Simulation summary

According to BEEF-vdW, Ru$_{3}$Si$_{4}$W (#146) has an electronic density of states near the Fermi level (within about 0.2 eV) of 0.601 states/eV per atom.
At the DFT-HSE06 level, Gd$_{3}$MgO (#166) shows a volume of 23.5 Å^3/atom.
According to DFT-r2SCAN, Cd$_{2}$MgSe$_{2}$Te (#8) has a highest Gamma-point phonon wavenumber of the calculated cell of 302.1 1/cm.
At the DFT (LDA) level, Br$_{2}$ClI$_{6}$Sc$_{3}$ (#8) shows a theoretical energy gap of 2.28 eV.
According to DFT (LDA), Au$_{2}$LaPt$_{3}$ (#65) has a heat of formation of -0.60 eV/atom.
According to DFT-r2SCAN, bismuth oxyselenide (Bi$_{2}$O$_{2}$Se) (#139) (+1% biaxial strain parallel to (100)) has a minimum optical phonon frequency ω$_{min}$ at the Γ point (imaginary modes negative) of -30.97 1/cm.
At the DFT-PBEsol level, Al$_{3}$GaN$_{3}$P (#38) (under uniaxial strain of -1.5% in the [010] direction) shows a strain energy per atom of 1.961 meV atom⁻¹ and a longitudinal stress in uniaxial tension (+) or compression (−) of -3.275 GPa.
According to TASK, Br3 Ca3 P1 (Pm-3m, No. 221) (using the Ca3AsBr3 cell parameters) has a theoretical energy gap of 2.90 eV.
According to DFT-HSE06, Cd$_{2}$La$_{2}$NSb$_{2}$ (#139) (remark: without LO-TO splitting) has a highest optical phonon frequency at Γ of 436 1/cm.
At the r2SCAN+rVV10 level, ZrPtS2Se2 (Pm) shows a volume of 22.0 Å^3/atom.
At the DFT-PBEsol level, Ru$_{3}$Si$_{2}$Zn (#123) shows an ab-plane ρ × λ of 6.559 10⁻¹⁶ Ω m², a ρλ product along [001] of 12.88 10⁻¹⁶ Ω m², a ν$_{VRH}$ of 0.307, a polycrystalline longitudinal elastic wave velocity v$_{l}$ of 6.420 km/s, a polycrystalline transverse sound velocity of 3.385 km/s and a θ$_{D}$^el of 484.2 K.
At the DFT-HSE06 level, InLaPt2Al2 (P-3m1) shows a bulk modulus B of 108 GPa.
According to DFT-PBEsol, ordered RhCd$_{0.5}$Hg$_{1.5}$ (#65) (under uniaxial strain of +3% in the [010] direction) has a volume of 17.6 Å^3/atom.
At the PET-OMAD-S (machine-learned potential) level, zinc telluride (ZnTe) (#186) shows a heat of formation of -0.40 eV/atom. As measured, ZnTe (F-43m) has a formation enthalpy of -30 kcal/mol (298 K).
According to RPA@r2SCAN, Au$_{3}$Pt (#123) has a heat of formation of 0.04 eV/atom.
According to DFT-r2SCAN, Ti2Rh (I4/mmm) has a volume of 15.2 Å^3/atom.
At the DFT (LDA) level, K2TlCl3 (Immm) (+1.5% biaxial strain in the (100) plane, other dimensions held) shows a theoretical energy gap of 3.75 eV.
At the r2SCAN+rVV10 level, arsenic monoselenide (AsSe) (#166) shows an electronic density of states near the Fermi level (within about 0.4 eV) of 0.547 states/eV per atom and a highest Gamma-point phonon wavenumber of the calculated cell of 171.8 1/cm.
According to DFT-r2SCAN, Li$_{5}$Se (#189) has an electronic density of states near the Fermi level (within about 0.2 eV) of 0.353 states/eV per atom, a Drude ħω_p (rms average over x, y and z) of 2.791 eV, an ω$_{p}$ (basal plane) of 2.825 eV, a bare c-axis plasma frequency ω$_{p}$,c of 2.721 eV, a ⟨ρλ⟩ (orientational average) of 24.68 10⁻¹⁶ Ω m² and an ab-plane ρ × λ of 23.80 10⁻¹⁶ Ω m².
According to WC, Cu$_{3}$Mo (#123) has a theoretical energy gap of 0.00 eV.
According to LC-ωPBE, K$_{2}$O$_{4}$RbRe (#82) (-0.8% biaxial strain parallel to (001)) has a volume of 19.5 Å^3/atom.
According to DFT-HSE06, HgMg$_{3}$Mn$_{2}$S$_{6}$ (#156) (remark: not the ground state) has a net spin moment of 0.83 Bohr magnetons per atom.
At the optB86b-vdW level, Cs$_{4}$IP (#166) (remark: doubtful: it includes the strain energy of another functional's geometry) shows a heat of formation of -0.77 eV/atom.
According to DFT-HSE06, InSbO4 (F-43m) has a theoretical smallest direct gap of 3.688 eV.
According to DFT-r2SCAN, AgCu$_{2}$SbTe$_{4}$ (#121) has an electronic density of states near the Fermi level (within about 0.2 eV) of 0.169 states/eV per atom.
According to PET-OMAD-S (machine-learned potential), GePbS$_{3}$SeSn$_{2}$ (#6) (remark: without LO-TO splitting) has a highest optical phonon frequency at Γ of 223 1/cm.
According to HSE12s, CaMgScAg3 (I4/mmm) has a theoretical energy gap of 0.00 eV.
According to DFT-r2SCAN, AlAs$_{4}$GaIn$_{2}$ (#121) has a heat of formation of -0.45 eV/atom.
At the DFT-r2SCAN level, BaIn$_{3}$Zn (#119) shows a volume of 28.0 Å^3/atom.
At the DD-r2SCANH level, MgAl2Te4 (P-42m) shows a theoretical energy gap of 2.78 eV.
At the DFT-PBEsol level, W2Co3Cu (R-3m) (on the lattice of Nb2Co3Cu) shows an electronic density of states near the Fermi level (within about 0.2 eV) of 1.394 states/eV per atom, a near-E$_{F}$ spin polarization of -20.68 % and a maximum site-projected spin moment of 0.516 Bohr magnetons.
According to DFT-PBEsol, Au$_{4}$InSn (#65) has a volume of 19.1 Å^3/atom.